Computed values

K4PtAs2 [R-3m], temperature: 300 K | r2SCAN+rVV10 | phonon thermal conductivity in the a direction inside one 100 nm grain: 0.77 W m⁻¹ K⁻¹ | κL ∥ b (within one 100 nm grain): 0.77 W m⁻¹ K⁻¹ | intragranular κ_lat along the c axis (grain size 100 nm): 0.66 W m⁻¹ K⁻¹
Rb2ZnI4 [P2_1/m], holes | r2SCAN + SOC | thermoelectric power (TEP) at 900 K with doping of 1e+18 per cubic centimetre: 700 μV/K | thermoelectric power (TEP) at 900 K with doping of 1e+19 per cubic centimetre: 502 μV/K | thermoelectric power (TEP) at 900 K with doping of 1e+20 per cubic centimetre: 306 μV/K | thermoelectric power (TEP) at 900 K with doping of 1e+21 per cubic centimetre: 124 μV/K